| compound | case | method | remark | result |
|---|---|---|---|---|
| a shorted capacitor of wurtzite AlN (0001) between NiO2-ended LaNiO3(001) electrodes | 8 cation planes thick, cubic perovskite LaNiO3 strained to fit the film, single domain, at the interface that the polarization points away from | r2SCAN+rVV10 | not checked against measurements; an electrode reconstructed; an interface reacted | height of the first electrode layer above the film's outermost cations 2.02 Å; buckling of the interfacial electrode plane 3.31 Å; areal charge density σ of the nearer electrode half from Bader analysis -9.71 e/nm²; average Bader charge of the film's outermost N atoms -1.06 e; greatest out-of-plane protrusion of the film's N atoms past its interfacial cation layer 3.02 Å |
| shorted BaTiO3-based FeCAP (P4mm phase, (001) orientation) with Pd(001) electrodes | 16 cation planes thick, ending in TiO2 below and BaO above, fcc Pd strained to fit the film, abrupt single-domain model, polarized toward the top interface, at the interface that the polarization points away from | r2SCAN+rVV10 | not checked against measurements | height of the first electrode layer above the film's outermost cations 2.22 Å; buckling of the interfacial electrode plane 0.00 Å; areal charge density σ of the nearer electrode half from Bader analysis 0.81 e/nm²; average Bader charge of the film's outermost O atoms -1.17 e; greatest out-of-plane protrusion of the film's O atoms past its interfacial cation layer 0.11 Å |
| a shorted capacitor of wurtzite AlN (0001) between W(110) electrodes | 10 cation planes thick, bcc W strained to fit the film, abrupt single-domain model, at the interface that the polarization points toward | r2SCAN+rVV10 | not checked against measurements | height of the first electrode layer above the film's outermost cations 2.59 Å; buckling of the interfacial electrode plane 0.11 Å; areal charge density σ of the nearer electrode half from Bader analysis -4.58 e/nm²; average Bader charge of the film's outermost N atoms -2.39 e; greatest out-of-plane protrusion of the film's N atoms past its interfacial cation layer -0.60 Å |
| short-circuited RuAl/PbTiO3/RuAl (001) heterostructure with Ru-terminated RuAl and with PbTiO3 in the tetragonal P4mm phase | 17 cation planes thick, ending in TiO2, CsCl-type RuAl strained to fit the film, abrupt single-domain model, at the interface that the polarization points toward | r2SCAN+rVV10 | not checked against measurements; the electrode is strained by up to 8.0% | height of the first electrode layer above the film's outermost cations 1.87 Å; buckling of the interfacial electrode plane 0.00 Å; areal charge density σ of the nearer electrode half from Bader analysis -0.40 e/nm²; average Bader charge of the film's outermost O atoms -1.20 e; greatest out-of-plane protrusion of the film's O atoms past its interfacial cation layer -0.25 Å |